DFT results

| Formula | Space group | Method | Atomic volume [Å3/atom] |
|---|---|---|---|
| Rb2InBi | Cmcm | r2SCAN+SOC | 42 |